Q: What does r2SCAN give for an added oxygen atom in amorphous TaB2 (in one cell, at the highest saddle of the easiest endless path, with nearby atoms Ta 1.86, Ta 1.95, B 2.19 Å away) (remark: a learned potential made the glass)?
A: The ν_imag of O, frozen host, lowest of three modes is 192 1/cm, the intermediate of the three vibrational eigenfrequencies of the O atom in a static host is 524 1/cm and the O vib. freq. (highest of 3, fixed host) is 673 1/cm.